When the neutral Nb self-interstitial in Ba3MgTaNbO9 (space group No. 156) (30-atom simulation cell) is calculated with GGA-PBEsol (remark: doubtful: the moment doesn't fit the electron count, so bands are partly filled on this k-mesh), the total spin magnetic moment of the cell is 2.52 Bohr magnetons and the maximum spin magnetic moment on a single atom is 0.974 Bohr magnetons.
When the (10-10) face of Sc2Zr3N4 (space group No. 164) (slab thickness = 11.1 Å) is calculated with DFT-LDA, the DOS within ~0.2 eV of E_F is 0.538 states/eV per atom.
We ran HSE06 hybrid DFT on ordered Fe3Ga0.5Al0.5 (space group No. 123) (remark: doubtful: it relaxed to a cell whose proportions differ from the given one's by over 8%) and found that its single-crystal elastic constant C13 is 117.8 GPa, its single-crystal elastic constant C33 is 160.9 GPa, its single-crystal elastic constant C44 is 120.8 GPa, its maximum spin magnetic moment on a single atom is 3.120 Bohr magnetons and its polycrystalline Poisson's ratio ν (Hill average) is 0.298.
When a neutral Zr monovacancy in a sheet of ordered Zr0.75Ti0.25S2 (36-atom simulation cell) is calculated with r2SCAN+D3(BJ)-ATM, the electron affinity χ is 5.45 eV.
When a neutral Nb vacancy (next to 14 Nb) in Nb5In (space group P4/mmm) (24-atom cell) is calculated with HSE12, the DOS within ~0.4 eV of E_F is 0.650 states/eV per atom.
We ran r2SCAN meta-GGA on Co3Al2Si (space group P4/mmm) and found that its heat of formation is -0.54 eV atom⁻¹.
We ran r2SCAN+rVV10 on a neutral Co monovacancy (site 1 of 2) in MoRu7Co2 (space group No. 8) (30 atoms per supercell, pure elements as reference) and found that its defect formation energy is 2.26 eV.
When Sc substituting for Ti in Ti2AlC MAX phase (space group P63/mmc) (25% Sc) is calculated with DFT-LDA, the DOS within ~0.4 eV of E_F is 0.534 states/eV per atom.
We ran AM05 on SrScAgTe3 (space group No. 11) (remark: doubtful: it includes the strain energy of another functional's geometry) and found that its heat of formation is -1.15 eV atom⁻¹.
We ran DFT-LDA on 2Ha-TaSe2 and found that its DOS within ~0.4 eV of E_F is 0.663 states/eV per atom.
We ran r2SCAN meta-GGA on an isolated sheet of ZrTiSnS6 and found that its electron affinity χ is 5.96 eV.
When VFe2Sn2Pb (space group No. 65) is calculated with PET-OMat-S (machine-learned potential), the aggregate shear-wave velocity V_S is 2.632 km/s and the Debye characteristic temperature from elastic data is 323.9 K.